dried amorphous SiO2, with strained, exposed Si and 1.4 free OH per nm², C atom (in C3H5O2; bonded to 3 H and C) of reacted EtCOOH (split into C3H5O2 (on Si) and H (on O)), coverage 0.69 per nm²
functional: r²SCAN ΔSCF on r²SCAN+rVV10 geometries
remark: its lab check passed, but had no case like this; one small patch, and a learned potential made the glass; the surface is metastable, as it has a lower form; other products may be lower
C 1s core-electron binding energy (CEBE) from the adsorbate-free substrate's vacuum level on a scale anchored to one measured line: 291.19 eV

CHCHCHCHC* on Al/Ir-terminated IrAl(110)
functional: rev-vdW-DF2
sum of net atomic Bader charges over the adsorbate: -1.44 e
Δφ on adsorption at 1.02 nm² per adsorbate: -0.57 eV
ω_max of the adsorbate (harmonic): 3013 cm^-1

AlMe2Cl adsorbed on graphite(0001), coverage 0.77 per nm², intact
functional: r²SCAN+rVV10
adsorbate charge state from Bader charge analysis (net charge, electron gain negative): -0.01 e
work function change upon adsorption: 0.24 eV

4H-SiC, substitutional gallium impurity at the silicon site next to a substitutional fluorine impurity at the carbon site, 4H polytype, charge 0, Cs symmetry, local vibrational mode: the only one, mainly a stretch of Si-F, in a phonon gap
functional: PBEsol at r²SCAN's lattice
remark: its lab check passed, but had no case like this
harmonic vibrational frequency: 661 cm^-1

Al-Sc compound Al₃Sc (No. 221), substitutional molybdenum impurity at the scandium site, rich limits set by the pure elements or spontaneous vacancies, ignoring other compounds
functional: RPBE on r²SCAN geometries
remark: not checked against measurements
E_sol(Mo), Al-rich, μ_Mo = E_bulk(Mo): -0.20 eV
E_sol(Mo), Sc-rich, μ_Mo = E_bulk(Mo): 1.54 eV

Cu_6 on single-layer WSe₂, lowest form found, unreacted with the surface
functional: rev-vdW-DF2
remark: the same calculation in r2SCAN+rVV10 missed its lab check
energy gain per atom on clustering of isolated adatoms (positive if clustering is favorable): 1.22 eV
binding energy of one atom to the rest of the adsorbed cluster, relative to an isolated adatom (positive if bound): 2.02 eV
formation energy per atom relative to the bulk metal: 1.37 eV
cluster binding energy per atom with respect to atoms in vacuum (> 0 if bound): 2.23 eV
dissociation energy into adsorbed 4-atom and 2-atom clusters: 2.25 eV
dissociation energy into adsorbed 3-atom and 3-atom clusters: 2.76 eV

clean Mo(110) surface, C atom (bonded to H and 2 C, and to Mo of the surface; C-C 1.44 to 1.46 Å, C-surface Mo 2.20 Å; one of 3 alike) of intact adsorbed PhSH, coverage 0.89 per nm²
functional: RPBE ΔSCF on r²SCAN+rVV10 geometries
remark: its lab check passed, but had no case like this; at best metastable, as a reacted form is lower
C 1s core-level binding energy relative to E_F (calibrated against one experimental peak): 284.08 eV

dissociative ionization of gaseous Ru(O₂CH)₂ by electron impact to give Ru(O₂CH), rearranged O₂CH⁺ and 2 outgoing electrons
functional: PBE0-D3(BJ)//ωB97X-D3(BJ)
remark: not checked against measurements
reaction threshold energy from thermochemistry at 0 K: 12.03 eV